Calculated properties

transition-state theory on HSE06-D3(BJ)//r2SCAN+rVV10 predicts that the reaction Cl* + H* → HCl(g) (recombinative desorption) at the two atoms of one dimer (Ge-Cl and Ge-H) on H-terminated Si<sub>0.75</sub>Ge<sub>0.25</sub>(001)-(2×1) apart from the reaction site, pseudomorphically strained to Si (−1.0%) (2.36 nm² slab cell) (remark: r2SCAN+rVV10 missed its lab check on barriers; one random arrangement of the alloy; the products lie above the transition state) has a common logarithm of the reaction rate constant over the barrier (s⁻¹) at T = 400 °C of -0.3, a common logarithm of the reaction rate constant over the barrier (s⁻¹) at T = 600 °C of 2.8, a common logarithm of the reaction rate constant over the barrier (s⁻¹) at T = 800 °C of 4.8 and a common logarithm of the reaction rate constant over the barrier (s⁻¹) at T = 1000 °C of 6.1.